Computed values

According to RPBE//rev-vdW-DF2, the reaction Ru(CH2CHCHCH2)(PhEt)* → Ru(cyclo[C(CH2CH2)CHCHCHCHCH])(CH2CHCHCH2)* + H* on Ru(10-15) precovered with 5.9 CO per nm² (1.69 nm² cell, PhEt: ethylbenzene) (remark: any barrier to entering the layer is left out) has a transition-state energy relative to the gas-phase reactant of 1.70 eV.
According to ωB97M-V//r2SCAN+rVV10, HBr adsorbed on α-cristobalite SiO2(101) with 4.9 NH2 per nm² (associative (non-dissociative) adsorption at 0.61 nm⁻²) (remark: not checked against measurements; the surface is metastable, as it has a lower form; at best metastable, as a reacted form is lower in r2SCAN+rVV10) has an energy of adsorption, negative when adsorption is favorable of -0.39 eV.
According to ωB97M-V/SMD//B3LYP-D4, neutral Si–N hydrolysis of SiF3-NHSi(OH)3 (Si3N4 cluster model) in water (associative mechanism, in pure water, 3 extra water molecules treated explicitly) (remark: this method missed its lab check) has a complexation free energy at 25 °C (reactant complex minus separated reactants) of 5.6 kJ/mol, a Gibbs free energy of the first transition state (Si-O bond formation) relative to the separated reactants at 25 °C of 17.9 kJ/mol, a Gibbs free energy of the first intermediate (adduct) relative to the separated reactants at 25 °C of 2.7 kJ/mol, a Gibbs free energy of the second intermediate (adduct) relative to the separated reactants at 25 °C of 9.3 kJ/mol, a ΔG‡ for H transfer via TS3 measured from the separated reactants at 25 °C of 16.8 kJ/mol and an Int3 adduct free energy vs. free reactants (25 °C) of -15.1 kJ/mol.
At the r2SCAN+rVV10//rev-vdW-DF2 level, SiCl4(a) → SiCl3(a) + Cl(a) on Si-terminated Mo3Si(110) predosed to a coverage of 14.8 F atoms/nm² (1.35 nm² of surface per periodic cell) (remark: the same calculation in rev-vdW-DF2 missed its lab check on clean surfaces' barriers; the surface itself rearranges; the layer has a lower arrangement that the search missed; the barrier may be too high, as the path starts above the reactants' lowest state; the layer rearranges into a higher form than its reference, and a lower one may exist; may include a further rebuilding of the surface; no saddle was found on the path) shows a forward barrier on the proposed reaction coordinate, measured from the adsorbed reactant of 2.10 eV.
At the r2SCAN level, a substitutional Au impurity at the Hf site in HZO (space group Pc) (total spin moment of 0 μB in the -1 charge state and 1 μB in the -2 charge state) (remark: such values missed their lab check) shows an E(q = -1, Req of q = -2) − E(q = -1, Req of q = -1) of 1.08 eV, a Huang–Rhys S of the final charge state -1 after a vertical transition at the geometry of charge state -2 of 20, an effective phonon energy ħΩ in charge state -1, along the -1/-2 configuration coordinate of 47 meV, an E(q = -2, Req of q = -1) − E(q = -2, Req of q = -2) of 1.16 eV, a Huang–Rhys S of the final charge state -2 after a vertical transition at the geometry of charge state -1 of 23 and an effective phonon energy ħΩ in charge state -2, along the -1/-2 configuration coordinate of 44 meV.
At the r2SCAN level, an O atom (bonded to 2 In and 2 Zn; 3.26 Å from the defect) at an O vacancy with one H 2.4 Å away (charge -1; as H on metal; the missing O was bonded to 1 In and 3 Zn; the metals nearest to the vacant site are In at 1.7 Å, Zn at 1.8 Å, Zn at 2.0 Å, Zn at 2.3 Å and In at 3.3 Å) in non-crystalline In-Zn oxide of metal composition In:Zn = 1:3 (remark: such values missed their lab check; a learned potential made the glass; it may ionize in a larger cell; metals trap two of the electrons, and in HSE06 such forms are almost never as stable as charge +1) shows a NQCC C_Q for ¹⁷O of -2.18 MHz and an electric-field-gradient (EFG) asymmetry η of 0.80.
At the PBEsol on r2SCAN geometries level, a substitutional Zr impurity at the Ti site in titanium disilicide (space group Cmcm) (element-rich limits at μi = μi(pure element) or where a vacancy formation energy reaches zero, other compounds neglected) (remark: not checked against measurements) shows a defect formation energy of dissolved Zr, Ti-rich chemical potentials, bulk Zr reference of 0.06 eV and a defect formation energy of dissolved Zr, Si-rich chemical potentials, bulk Zr reference of -1.96 eV.
According to rev-vdW-DF2, CH3CH2O adsorbed on Ir(111) with a precoverage of 2.9 PF3 nm⁻² (1.03 nm² of surface per periodic cell) has a net atoms-in-molecules (AIM) charge of the adsorbate of -0.36 e, an adsorption-induced work function change of -0.53 eV and a highest-frequency harmonic mode of the adsorbate of 3021 1/cm.
According to PBEsol on HSE06 geometries, an N vacancy (charge -1; 0.8 Å into the Al0.25Ga0.75N from the interface at the N face (000-1) of Al0.25Ga0.75N; nearest its centre are Si at 1.6 Å, Ga at 1.8 Å and Ga at 1.8 Å) in a stack of Si3N4 on the polar faces of Al0.25Ga0.75N (remark: atoms' shifts narrowly missed their lab check; one small model of the interface) has a defect-induced initial-state N 1s core-level shift for one atom 3.0 Å from the defect center of -0.25 eV, a defect-induced initial-state N 1s core-level shift for one atom 3.1 Å from the defect center of -0.64 eV, a defect-induced initial-state Ga 2p core-level shift for one atom 3.1 Å from the defect center of -0.44 eV, a defect-induced N 1s BE shift without final-state effects (one atom 3.2 Å from the defect center, 3rd highest signed value of the 3 site types there) of -0.56 eV, a defect-induced ΔEB(N 1s) (initial state, one atom 3.2 Å from the defect center, 2nd highest of 3 distinct values there) of -0.48 eV and an initial-state ΔBE(N 1s) due to the defect (single atom, highest ΔBE of 3 site types 3.2 Å from defect center) of -0.42 eV.
At the r2SCAN+rVV10 level, a surface O atom (bonded to 2 Al; accepting an H bond from N; 2.3 Å below the adsorbate-free surface's top heavy atom) beside reacted Zr(NEtMe)4 (turned into C12H33N4Zr (with H from the slab, on O)) on amorphous Al2O3 with 7.2 OH per nm² (coverage 0.45 per nm²) (remark: one small patch, and a learned potential made the glass; the surface is metastable, as it has a lower form; other products may be lower) shows a minimum O–Al bond length of 1.74 Å, a maximum O–Al bond length of 1.77 Å and an acceptor···H separation in the H bond accepted from N–H of 1.83 Å.
At the r2SCAN level, an N vacancy near the interface of Si3N4 on Si(111) (1.2 Å into the amorphous Si3N4 from interface 1, at a site bonded to 3 Si) (remark: one site in one model; shallow levels aren't counted; the defect moves or rebonds away from this site) shows a stable charge state q for EF = EV (Si) of 1 e and a defect charge state with the Fermi level at the Si conduction band edge of -1 e.
At the rev-vdW-DF2 level, Al(N(CH3)2)2(acac) adsorbed on Al-terminated Ni2Al3(10-11) (acac: acetylacetonate) shows a shortest aluminum-aluminum bond from adsorbate to surface of 3.12 Å, a shortest O-Al distance (adsorbate O, surface Al) of 1.91 Å, a shortest C-Al distance (adsorbate C, surface Al) of 2.16 Å, a shortest N-Al distance (adsorbate N, surface Al) of 2.06 Å, a largest C-C bond length inside the adsorbate of 1.52 Å and a largest Al-O bond length inside the adsorbate of 1.86 Å.
According to B3LYP-D4/C-PCM, the second intermediate in the aqueous cleavage of the Si-O bond of SiF-O at a corner of the prism Si6O9, on the edge between its two triangles, whose other corners bear H (a cluster model of SiO2) by acid hydrolysis with H3O⁺ (3 further explicit waters, etchant at 1 mol/L, associative path; at this point: adduct) has a r(Si–O_leaving) of 1.697 Å.
According to RPBE//rev-vdW-DF2, the decomposition of surface-bound SiH3Cl to surface-bound SiH3 and Cl on Si-terminated NbSi2(10-12) bearing an Cl precoverage of 9.1 per nm² (1.53 nm² of surface per periodic cell) (remark: the layer has a lower arrangement that the search missed; the barrier may be too high, as the path starts above the reactants' lowest state; the surface itself rearranges; counts from the reactant's rearranged layer; the top may be too high, as its layer is in a higher form than the reactant's; the search may have missed a lower arrangement of the layer; may include a further rebuilding of the surface; it binds differently on the clean surface) has a coverage-induced shift of the transition-state energy from its clean-surface value, both relative to the gas phase of 3.38 eV.
At the r2SCAN+rVV10 level, an F atom (bonded to 2 Hf of the surface; one of 2 alike) of reacted XeF2 (split into Xe (on Hf) and 2 × F (on Hf)) on clean (001) face of HfO2 in the monoclinic phase (surface coverage 0.95 nm⁻²) (remark: the surface is metastable, as it has a lower form; other products may be lower) shows a shortest F–Hf bond length to the surface of 2.10 Å, a d_max(F–Hf_surf) of 2.16 Å and a height along the surface normal, measured from the adsorbate-free slab's topmost heavy atom of 0.2 Å.
According to HSE06, a substitutional Mn impurity at the Si site in sinoite (disilicon dinitride oxide) (charge -1, spin 2, about C1 symmetry, nucleus: N with 2 Si at 1.67 Å and 1 Mn at 1.96 Å, 1.96 Å from the atom with the most spin) has a smallest-magnitude principal value of the ¹⁴N hyperfine tensor of 2.66 MHz, a principal component of A(¹⁴N) with the second-largest magnitude of 3.58 MHz, a ¹⁴N HFC tensor principal value of greatest magnitude of 4.74 MHz and a core-polarization contribution to the ¹⁴N isotropic hyperfine coupling constant of -0.54 MHz.